Calculated properties

Within PBEsol Born charges, the cell's unreacted O-H bonds (3, held in place) around the step O-SiHCl2* + H2O → O-SiHCl(OH)* + HCl (earlier: SiHCl3 binds at O-H and loses Cl as HCl) on amorphous SiO2 with 4.1 OH per nm² (1.5 nm² cell) (remark: not checked against measurements; one small patch, and a learned potential made the glass; the product may have lower forms; rough, from few k-points) is found to have a total IR intensity of their stretching modes after the reaction step (electric field normal to the surface) of 107 km/mol.
The cell's unreacted Ge-H bonds (3, held in place) around the step O-H* + MoO2Cl2 → O-MoO2Cl* + HCl on Ge(100)-(2×1), with one OH and one H on each dimer, and every OH on the same side of the row (1.3 nm² cell) was studied in PBEsol Born charges (remark: not checked against measurements; the product may have lower forms; rough, from few k-points), where its total IR intensity of their stretching modes after the reaction step (electric field normal to the surface) equals 39 km/mol.
The cell's unreacted Si-H bonds (9, held in place) around the step H* + H* → H2(g) (at two bonded surface atoms (Ge-H and Ge-H)) on H-covered Si(110) (1.3 nm² cell) was studied in PBEsol Born charges (remark: not checked against measurements; the product may have lower forms; rough, from few k-points), where its total IR intensity of their stretching modes after the reaction step (electric field normal to the surface) equals 66 km/mol.